Within PBEsol+D3(BJ), Ag (biaxial ε∥ = -0.75%, (111) plane) (remark: doubtful: the k-mesh, or the interpolation on it, may be too coarse) is found to have a strain energy per atom of 1.628 meV atom⁻¹ and an average in-plane normal stress (+ tensile, − compressive) of -2.036 GPa. Within SevenNet-0 (machine-learned potential), M-NbGdO4 (biaxial ε∥ = +3%, (001) plane) (remark: doubtful) is found to have a strain energy per atom of 6.432 meV atom⁻¹ and an average in-plane normal stress (+ tensile, − compressive) of 1.841 GPa.